- ZnIr$_{3}$Fe$_{2}$ [P4/mmm, #123]: PBEsol volume 13 Å³/atom
- ordered Hf$_{1.5}$Zr$_{1.5}$GaO [Cm, #8]: PBEsol volume 16 Å³/atom
- InBr$_{2}$ [Pnna, #52]: HSE06 volume 39 Å³/atom
- LaLuO3 [P3m1]: PBEsol volume 14 Å³/atom
- PtNiSi$_{2}$ [Pmn2$_{1}$, #31]: r2SCAN volume 14 Å³/atom
- MoTa$_{3}$W$_{5}$ [Imm2, #44]: MACE-MPA-0 (machine-learned potential) volume 17 Å³/atom
- LaY2In [I-4m2]: MACE-MPA-0 (machine-learned potential) volume 30 Å³/atom
- BaRuIrGe2 [I-4m2]: r2SCAN volume 21 Å³/atom
- CoW$_{3}$Mo$_{2}$Ta$_{6}$ [Immm, #71]: EAM (force field) volume 17 Å³/atom
- NiCo$_{3}$SiGe [Pmn2$_{1}$, #31]: PBEsol volume 11 Å³/atom
- GaVHf [P4/nmm, #129]: PBEsol volume 16 Å³/atom
- Bi$_{2}$Si$_{2}$O$_{7}$ [C2/m, #12]: BEEF-vdW volume 14 Å³/atom
- Cu$_{8}$AuAgHf$_{2}$ [P$\bar{4}$m2, #115]: MACE-MPA-0 (machine-learned potential) volume 14 Å³/atom
- ordered Mg$_{0.4}$Cd$_{0.4}$Hg$_{0.2}$Te [Imm2, #44]: r2SCAN volume 35 Å³/atom
- AlIn3O6 [Imm2]: SevenNet-0 (machine-learned potential) volume 13 Å³/atom
- HfGeN2O [Cc]: PBEsol volume 17 Å³/atom
- Cu$_{12}$Nb$_{2}$Ti [I4/m, #87]: PET-OMat-S (machine-learned potential) volume 13 Å³/atom
- Sn$_{2}$Ni [Fm$\bar{3}$m, #225]: r2SCAN volume 20 Å³/atom
- SnZn$_{3}$Si$_{2}$O$_{9}$ [C2, #5]: r2SCAN volume 14 Å³/atom
- Mg2Zn3Te5 [I-4m2]: PET-OMat-S (machine-learned potential) volume 32 Å³/atom
- Ni$_{3}$CuCa$_{4}$Si$_{8}$ [C2/m, #12]: HISS volume 17 Å³/atom
- Ti2Pt2Pd [P4/mbm]: r2SCAN volume 16 Å³/atom
- Al$_{8}$Ga$_{4}$PtPdLa$_{2}$ [I4/mmm, #139]: PBEsol volume 19 Å³/atom
- Fe2Co5RuGa8 [I4/mmm]: r2SCAN volume 12 Å³/atom
- Hf5ZrSi3 [Amm2]: TM volume 19 Å³/atom
- Fe$_{3}$V$_{2}$S$_{4}$ [Cm, #8]: PBEsol volume 13 Å³/atom
- cubic IrCrTi2 [#225]: PET-OMat-S (machine-learned potential) volume 14 Å³/atom
- PbSnSe2 [P4/nmm]: PBEsol volume 27 Å³/atom
- Cd4Te2SSe [Cm]: r2SCAN volume 31 Å³/atom
- InAl$_{11}$P$_{2}$Sb$_{10}$ [Amm2, #38]: MACE-MPA-0+D3(BJ) (machine-learned potential) volume 28 Å³/atom
- ordered Sc$_{0.25}$Ga$_{0.25}$Al$_{0.25}$In$_{0.25}$N [Pm, #6]: r2SCAN volume 13 Å³/atom
- ordered Cs$_{0.5}$K$_{0.5}$NaSe [P4mm, #99]: HSE06 volume 32 Å³/atom